{"formula": "Ni2Ga", "sg": "P63/mmc", "case": "after r2SCAN structural relaxation", "xc": "LAK", "remark": "the lattice has imaginary phonons at 295 K in one or more functionals", "a-axis ρ₀λ figure of merit in the constant-mean-free-path approximation [×10⁻¹⁶ Ω m²]": 9.41, "product of bulk resistivity and electron mean free path for current along c, with constant mean free path [×10⁻¹⁶ Ω m²]": 23.3, "ρ·λ (constant-MFP model, with ρ taken as 3/Tr σ) [×10⁻¹⁶ Ω m²]": 11.7}
{"formula": "B2 PdCu", "sg": "Pm-3m", "case": "after r2SCAN structural relaxation", "xc": "LAK", "ρ₀λ figure of merit in the constant-mean-free-path approximation [×10⁻¹⁶ Ω m²]": 11.0}